Simulation summary

Zr6InSn (#187) by DFT-r2SCAN => mean interband ε2 from 800 to 2500 nm 50
NbPd8Zn2 (C2/m) by DFT-r2SCAN => mean interband ε2 from 800 to 2500 nm 47
Hf3Zr2Bi2 (#12) by DFT-r2SCAN => mean interband ε2 from 800 to 2500 nm 32
TaNb3In2C2 (#156) by DFT-r2SCAN => mean interband ε2 from 800 to 2500 nm 25
Ti5Sn2C3 (R-3m) by DFT-r2SCAN => mean interband ε2 from 800 to 2500 nm 30
Zr4AlSn (#97) by DFT-r2SCAN => mean interband ε2 from 800 to 2500 nm 30
HfPdCuAl (#187) by DFT-r2SCAN => mean interband ε2 from 800 to 2500 nm 29
CaIrGa3Al (#51) by DFT-r2SCAN => mean interband ε2 from 800 to 2500 nm 18
YPt2Ge3 (#12) by DFT-r2SCAN => mean interband ε2 from 800 to 2500 nm 36
Pd8Bi2Sb (#12) by DFT-r2SCAN => mean interband ε2 from 800 to 2500 nm 43
Ta2Ir2Au (#127) by DFT-r2SCAN => mean interband ε2 from 800 to 2500 nm 32
Zr3Ag2 (#139) by DFT-r2SCAN => mean interband ε2 from 800 to 2500 nm 34
BaRhSiN (#129) by DFT-r2SCAN => mean interband ε2 from 800 to 2500 nm 11
MgNiRh2B (#123) by DFT-r2SCAN => mean interband ε2 from 800 to 2500 nm 31
SrRh6Sn6 (#71) by DFT-r2SCAN => mean interband ε2 from 800 to 2500 nm 21
MgPd3Sb (#10) by DFT-r2SCAN => mean interband ε2 from 800 to 2500 nm 35